RPBE at r2SCAN's lattice gives Ga on Si's site next to interstitial O in zinc-blende SiGe (F-43m) (an ordered alloy, charge -1, Cs symmetry, local vibrational mode: the 3rd highest of 3, in a phonon gap) (remark: its lab check passed, but had no case like this) a harmonic frequency calculated in the 64-atom host supercell with one k-point of 251 cm-1.
r²SCAN predicts that an O atom (bonded to 1 Ga and 2 Zn; 3.00 Å from the defect) at an O vacancy holding one H (charge +1; as H on metal; the missing O was bonded to 1 Ga and 2 Zn; nearest metals Ga at 1.7 Å, Zn at 2.0 Å, Zn at 2.1 Å, Ga at 3.0 Å and Zn at 3.4 Å) in amorphous GaZnO_x (Ga/Zn = 1/2) (remark: such values missed their lab check; a learned potential made the glass) has a ¹⁷O QCC (C_Q) of 3.89 MHz and an EFG asymmetry parameter η of 0.52.
RPBE//r2SCAN+rVV10 predicts that the removal of one surface atom as SiI2(g) on I adsorbed on clean Si(111)-2×2 (adatom and rest-atom structure), 2.6 atoms/nm² (surface area of 1.53 nm² per cell) (remark: not checked against measurements; a rebuilt layer, which a real surface needn't reach; an upper bound) has a removal energy of the most easily removed site found, with surface species providing any ligands of 3.75 eV.
optB88-vdW//rev-vdW-DF2 predicts that the reaction HCHO* → HCO* + H* on Ru(0001) precovered with 1.3 hfac per nm² (1.59 nm² cell, hfac: hexafluoroacetylacetonate) (remark: the same calculation in rev-vdW-DF2 missed its lab check on clean surfaces' barriers; any barrier to entering the layer is left out) has an apparent activation energy relative to the gas-phase reactant of -1.23 eV.
r²SCAN predicts that interstitial O in amorphous In-Ga-Zn oxide (In:Ga:Zn = 1:3:6) (at a site where it rests at charge 0 as a peroxide ion, with O bonded to Zn at 1.92 Å, Zn at 1.95 Å, Zn at 2.24 Å, and O bonded to Zn at 1.98 Å, Zn at 2.10 Å) (remark: a learned potential made the glass; not checked against measurements, and a related check on crystals missed; one site in one model; includes a lasting rearrangement of the glass) has a (2-/0) thermodynamic transition level above the valence band edge of 0.42 eV.
RPBE//rev-vdW-DF2 predicts that the surface dissociation step CH$_3$CNHCH$_3$* + * → CH$_3$CNHCH$_2$* + H* on Co/Si-terminated CoSi$_2$(110) (remark: not checked against measurements) has a reaction energy at infinite separation of the adsorbed species of 0.15 eV.
ωB97X-D3(BJ) gives the pre-reactive complex of the abstraction ReF$_6$ + SiCl$_3$ → ReF$_5$ + SiCl$_3$F in the gas phase (on the triplet surface) an entropy change from the isolated reactants at 298 K and 1 bar of -119.9 J/(mol K), a Hirshfeld fragment charge (first reactant) of 0.03 e and a spin density summed over the first reactant's atoms of 1.02.
r2SCAN on r2SCAN+rVV10 geometries gives an N atom (bonded to 2 C and Si, and to Cu of the surface) of intact adsorbed SiH3(NEt2) on bare Cu(111) surface (1.14 nm⁻² coverage) a ground-state Bader charge of N of -1.46 e, a Bader charge of N with the core hole (hole charge included) of -1.30 e and a core-hole-induced increase in the adsorbate's Bader electron count (overestimates CT) of 0.61.
r2SCAN+rVV10 on r2SCAN geometries gives the recoil ejection of ZnCl2 from the surface of rearranged amorphous InGaZnO$_4$ with OH, then modified by adding 6.9 HCl per nm² (1.16 nm² cell, 0 K, initial velocity along the outward normal given to the whole ZnCl$_2$ unit, which is anchored by 2 Zn-Cl bonds and whose Zn sits 2.13 Å below the top atom) (remark: not checked against measurements; a learned potential made the glass) an unrelaxed removal energy of neutral ZnCl$_2$ (all atoms fixed) of 3.46 eV.
DD-PBE0 on HSE06 geometries predicts that an Al-for-In substitution paired with an Al-for-In substitution in cubic In$_2$O$_3$ (charge +1, spin 1/2, on the In site with 6 O at a mean 2.18 Å and the In site with 6 O at a mean 2.19 Å, about C1 symmetry, nucleus: Al with 6 O at 1.88 to 2.13 Å, part of the defect, 1.88 Å from the atom with the most spin) (remark: the isotropic part lacks core polarization) has an isotropic ²⁷Al HFCC of -26.6 MHz and a ²⁷Al anisotropic hyperfine constant b (A∥ = a + 2b) of 1.02 MHz.
DFT-LDA gives rutile TiO2 with 2 Y for Ti and 1 Mo for Ti in 16 formula units (lowest arrangement found, stress-free, space group P1, the ideal rutile cell's axes a ≤ b) (remark: not checked against measurements; the rutile cell is partly reconstructed; the rutile cell can't hold a distortion that may lower it; the cell is polar, so this may be a frozen ferroelectric's response; undoped rutile TiO2 comes out much too soft; includes local shifts around the defects) an ionic polarisation using formal charges of 8.1 μC/cm2.
HSE06 ΔSCF on r2SCAN geometries predicts that a Si vacancy defect paired with a P-for-Si substitution in ZrSiO$_4$ (I4$_1$/amd) (charge -3, atom: O with 2 Zr at 1.91 to 1.99 Å, 1.8 Å from the defect) (remark: such values missed their lab check) has an O 1s core-level binding energy shift from the defect-free crystal of -3.08 eV.
r2SCAN+rVV10 gives the reaction H2O(g) → O(surface) + H2(g) on Ge(111)–Cl (one Cl per surface Ge) after uptake of 14.4 O per nm² (surface area of 1.25 nm² per cell) (remark: this method missed its lab check on metals; a rebuilt layer, which a real surface needn't reach) a mean energy of reaction for building up this coverage from zero of 0.05 eV.
optB88-vdW on rev-vdW-DF2 geometries gives an ordered monolayer of the phosphonic acid C11H23O3P (R-PO(OH)2 → RPO3H* + ½ H2, R = undec-10-enyl) on bare Rh(111) (4.6 molecules per nm², 2 per cell) (remark: not checked against measurements; noisy by about 0.05 eV) a bare-substrate work function of 5.47 eV.
transition-state theory with Eckart tunneling on PW6B95-D3(BJ)//ωB97X-D3(BJ) gives the protonolysis reaction TaClI$_4$(g) + HCl(g) → TaCl$_2$I$_3$(g) + HI(g) (remark: the same calculation in ωB97M-V missed its lab check on rates) a log10 of the bimolecular rate constant in cm³/(molecule·s) at 100 °C (high-pressure limit) of -15.3, a log10 of the bimolecular rate constant in cm³/(molecule·s) at 200 °C (high-pressure limit) of -14.8, a log10 of the bimolecular rate constant in cm³/(molecule·s) at 300 °C (high-pressure limit) of -14.5 and a log10 of the bimolecular rate constant in cm³/(molecule·s) at 400 °C (high-pressure limit) of -14.2.
harmonic transition-state theory on RPBE//rev-vdW-DF2 predicts that the ring opening of adsorbed cyclo[C(CH$_3$)(NCH$_3$)N(CH$_3$)Si] to SiN(C(CH$_3$)(NCH$_3$))(CH$_3$)* on Ni(111) (remark: the saddle has no imaginary mode on a rigid slab) has a log10 k$_r$ (s⁻¹) for the reverse reaction at 300 °C of 0.5.